Calculated properties

[r²SCAN on HSE06 geometries] tetragonal strontium titanium oxide, titanium-site rhodium, charge +1, spin 1, about C1 symmetry, nucleus: Rh with 6 O at 1.86 to 1.99 Å, part of the defect and with the most spin (remark: some of the distortion may be the host's own): site spin magnetisation (Voronoi-cell integration) = 1.064 electrons
[rev-vdW-DF2] few-layer WSe2 (4 layers) with AbA CaC AcA CaC stacking order, stacking listed bottom to top, anions in uppercase (remark: not checked against measurements; sensitive to the choice of valence shells): E_b per interface = 22.86 meV/Å²
[DFT-r2SCAN] polar Pca2₁ phase of Hf0.5Zr0.5O2 doped with C on 3.12% of anion sites and compensated by vacancies on 3.12% of O sites, zero stress, one Hf16Zr16C2O60 special quasirandom structure (SQS) (remark: not checked against measurements): bulk modulus (Voigt–Reuss–Hill average) = 214 GPa, G_VRH = 100 GPa
[binary-encounter-Bethe (BEB) theory on G0W0 levels//ωB97X-D3(BJ)] gaseous Al(OH2), name: aquaaluminium (remark: not checked against measurements; a structure keeps a stray imaginary mode): total electron impact ionisation cross-section at 8 eV = 1.89 Å², total electron impact ionisation cross-section at 10 eV = 3.03 Å², total electron impact ionisation cross-section at 12 eV = 4.16 Å², total electron impact ionisation cross-section at 15 eV = 5.36 Å², total electron impact ionisation cross-section at 20 eV = 6.66 Å², total electron impact ionisation cross-section at 30 eV = 7.87 Å²
[DD-r²SCAN] aluminium nitride, aluminum-site calcium neighboring the aluminum vacancy, spin magnetic moments of 1 and 2 μB in charge states -1 and -2, respectively, metastable in charge state -2 (remark: the pair isn't bound at some charges; such values missed their lab check): structural relaxation energy of the q = -1 state from the atomic positions of the q = -2 state = 1.31 eV, Huang–Rhys factor in charge state -1, starting from the geometry of charge state -2 = 27, effective harmonic phonon energy of the q = -1 potential energy curve in the -1/-2 configuration coordinate diagram = 44 meV, structural relaxation energy of the q = -2 state from the atomic positions of the q = -1 state = 1.30 eV, Huang–Rhys factor in charge state -2, starting from the geometry of charge state -1 = 25, effective harmonic phonon energy of the q = -2 potential energy curve in the -1/-2 configuration coordinate diagram = 46 meV
[r²SCAN on r²SCAN+rVV10 geometries] bare Co(0001), adsorbed product of the step O2 → O* + O* (O2 dissociates at its O-O bond), coverage 1.19 per nm² (remark: the product may have lower forms): work function with the adsorbate present = 5.35 eV
[optB88-vdW//rev-vdW-DF2] reaction ZrCp2Cl2* + SiCl3* → ZrCp2Cl* + SiCl4* on Si-terminated ZrSi2(021) (axes c < a < b) (remark: the same calculation in rev-vdW-DF2 missed its lab check; the top lies below the separated reactants or products): activation energy relative to the separately adsorbed reactants = 1.20 eV
[CCSD(T)//ωB97X-D3(BJ)] the gas-phase dissociative electron attachment e⁻ + SnMe3(NSi2H6) → SnMe3 + NSi2H6⁻ (remark: not checked against measurements): 0 K thermochemical threshold energy = 0.87 eV
[r²SCAN ΔSCF] amorphous mixed oxide of indium, gallium and zinc in the atomic proportions 3:2:1, O atom (of those within 4 Å) whose 1s level changes most at an O vacancy holding one H (charge -1; with two electrons trapped on metals) (remark: not checked against measurements; a learned potential made the glass; without the cell's charged background, about 0.2 eV higher per unit of positive charge; most sites may ionize in a larger cell; some sites include a lasting rearrangement of the glass; most sites are probably less stable than at charge +1): ΔE_B(O 1s) averaged over the 3 sites with a first coordination shell of 3 In and 1 Zn, measured from the mean O value in the film without defects = -0.20 eV, mean O 1s core-level binding-energy shift over the 5 sites bonded to 1 In, 1 Ga and 1 Zn (relative to the O mean in the defect-free film) = -0.42 eV
[HSE06-D3(BJ)//r²SCAN+rVV10] β-Si3N4(0001) terminated with 6.0 OH and 6.0 NH groups per nm², reaction O-H* + InMe3 → O-InMe2* + CH4 (first ligand exchange), computational cell spanning 1.50 nm^2 (remark: one edge is a state of the slab's back): vacuum-aligned lowest empty level of the slab after reaction and purge of any gaseous product = -1.51 eV
[r²SCAN ΔSCF] In-Ga-O in the amorphous phase (In:Ga at. ratio 2:1), Ga atom (neighbours O at 1.95, 1.95, 1.97, 1.97 and 2.08 Å; H at 1.74 Å; nearest metal In at 2.78 Å; 1.74 Å from the defect) at an O vacancy holding one H (charge -1; as H on metal; the missing O was bonded to 2 In and 1 Ga; nearest metals Ga at 1.8 Å, In at 2.0 Å, In at 2.4 Å, In at 3.4 Å and In at 3.5 Å) (remark: not checked against measurements; a learned potential made the glass; it may ionize in a larger cell; metals trap two of the electrons, and in HSE06 such forms are almost never as stable as charge +1; includes a lasting rearrangement of the glass; without the cell's charged background, about 0.2 eV higher per unit of positive charge): ΔE_B(Ga 2p) with respect to the pristine-film Ga average = -0.30 eV
[DFT-r2SCAN] interstitial H near the interface of nitrided SiO2 on Si(110), 5.1 Å into the amorphous SiO2 from interface 2, bonded to 1 O at charge +1, bonded to 1 Si at charge -1, Fermi level at the VBM of Si, against H2 molecules (remark: one site in one model; not checked against measurements): formation energy of the defect with charge q = 0 = 2.26 eV
[DFT (LDA)] polar orthorhombic (Pca21) HfO2 with Mg on 6.25% of the cation sites and Nb on 12.5% of the cation sites, stress-free, one quasi-random Hf26Nb4Mg2O64 cell, lowest unconstrained path found for polarization reversal in 32 formula units (remark: not checked against measurements): ferroelectric switching energy barrier = 51.4 meV per formula unit
[DFT (LDA)] indium and gadolinium co-doped AlN, rocksalt phase, at 8.33% and 8.33% of the cation sites, respectively, zero stress, one Al40In4Gd4N48 special quasirandom structure (SQS) (remark: the same calculation in r2SCAN+rVV10 missed its lab check): total energy difference with respect to the wurtzite phase = 340.5 meV per formula unit
[ωB97M-V/SMD//B3LYP-D4] wet-etch step in which aqueous H2PO4⁻ breaks the Si-O bond of the SiO2 cluster model Si(OSiH3)(OH)2-OH, with 3 extra explicit water molecules and 1 M etchant, via an associative route (remark: this method missed its lab check; the change with temperature is unreliable): effective activation Gibbs energy at 80 °C (maximum rise above the lowest preceding minimum, reactants included) = 58.5 kJ mol⁻¹, base-10 logarithm of the per-bond Eyring rate in s⁻¹ at 80 °C and an etchant concentration of 1 mol L⁻¹ = 4.2, effective activation Gibbs energy at 160 °C (maximum rise above the lowest preceding minimum, reactants included) = 75.2 kJ mol⁻¹, base-10 logarithm of the per-bond Eyring rate in s⁻¹ at 160 °C and an etchant concentration of 1 mol L⁻¹ = 3.9
[DFT (LDA)] rutile TiO2 with 2 Al for Ti and 1 Mo for Ti in 16 formula units, lowest arrangement found, stress-free, space group Fmm2, the ideal rutile cell's axes a ≤ b (remark: the same calculation in PBEsol on the r2SCAN+rVV10 structure missed its lab check): a-axis high-frequency permittivity ε_∞ = 6.88, relative permittivity at optical frequencies for E ∥ b = 6.88, ε_∞ (E ∥ c) = 8.17
[DFT-HSE06] H interstitial near the interface of pseudomorphic In0.5Ga0.5P with GaAs(001), 5.3 Å into In0.5Ga0.5P from interface 1, bonded to 1 P in charge state +1 and to 1 Ga in charge state -1 (remark: one site in one model; its depth differs with its charge; this method missed its lab check): energy of the +1/-1 transition level relative to the valence-band edge of GaAs = 0.87 eV, E_c − E(+1/-1), GaAs = 0.38 eV, energy of the +1/-1 transition level relative to the valence-band edge of In0.5Ga0.5P = 1.22 eV, E_c − E(+1/-1), In0.5Ga0.5P = 0.54 eV
[rev-vdW-DF2] the reaction SiClI2* → SiClI* + I* on Si-terminated HfSi(210) (axes b < c < a) (remark: not checked against measurements): ΔE_r (each adsorbed species calculated separately) = -0.29 eV
[DFT-PBEsol] AlAs (space group F-43m), in biaxial tension in (100), equal strains in the plane, free along its normal: mean in-plane true stress σ_∥ (biaxial ε = 12%) = 8.90 GPa, mean in-plane true stress σ_∥ (biaxial ε = 14%) = 9.78 GPa, mean in-plane true stress σ_∥ (biaxial ε = 16%) = 10.2 GPa, mean in-plane true stress σ_∥ (biaxial ε = 18%) = 10.4 GPa, mean in-plane true stress σ_∥ (biaxial ε = 19%) = 10.2 GPa, mean in-plane true stress σ_∥ (biaxial ε = 20%) = -2.81 GPa
[r²SCAN+rVV10] bare rutile GeO2(110), etch step Cl2(g) → Cl (on 1 Ge) + Cl (on 1 O) (Cl2 breaking its Cl-Cl bond), 1.07 nm² cell (remark: sensitive to the slab's thickness; charges from the smooth valence density): net atomic charge of the reacting Ge in the TS from Bader analysis = 2.45 e, net atomic charge of the reacting O in the TS from Bader analysis = -1.21 e
[HSE06 at r²SCAN's lattice] rhombohedral LaAlO3 (space group R-3c), F on O's site next to interstitial H, charge 0, C1 symmetry: bond length r(H–Al) at the defect centre (80-site cell, one-point Brillouin-zone sampling) = 1.854 Å, bond length r(F–Al) at the defect centre (80-site cell, one-point Brillouin-zone sampling) = 1.883 Å
[HSE06 on r²SCAN geometries] In-Zn-O in the amorphous phase (In:Zn at. ratio 1:3), O atom (bonded to 1 In and 3 Zn; 3.55 Å from the defect) at an O vacancy with one H 2.5 Å away (charge -1; as H on metal; the missing O was bonded to 1 In and 3 Zn; the metals nearest to the vacant site are Zn at 1.5 Å, Zn at 1.7 Å, In at 2.1 Å, Zn at 2.1 Å and Zn at 3.1 Å) (remark: such values missed their lab check; a learned potential made the glass; it may ionize in a larger cell; metals trap two of the electrons, and in HSE06 such forms are almost never as stable as charge +1): ¹⁷O quadrupolar coupling constant C_Q = 3.65 MHz
[rev-vdW-DF2] one palladium atom incorporated on the aluminum sublattice in the outermost plane of the aluminum-terminated (110) face of Al3Ta: height of the palladium atom over the uppermost atoms of the pristine surface = -0.04 Å, Pd off-centering distance = 0.04 Å, distance between Pd and the closest Al atom = 2.53 Å, distance between Pd and the closest Ta atom = 2.88 Å, Pd Bader charge = -1.61 e, maximum displacement of the host atoms = 0.12 Å
[transition-state theory on r²SCAN+rVV10] a single Nb adatom at a close-packed step of Cu(100) (remark: this method missed its lab check on barriers; the adatom is metastable, as it's lower once it enters or rearranges the surface; functionals disagree on its spin): jump rate per path over the step edge to the lower terrace at 25 °C = 2.5e-07 s⁻¹, jump rate per path over the step edge to the lower terrace at 100 °C = 0.0018 s⁻¹, jump rate per path over the step edge to the lower terrace at 250 °C = 44 s⁻¹, jump rate per path over the step edge to the lower terrace at 400 °C = 12000 s⁻¹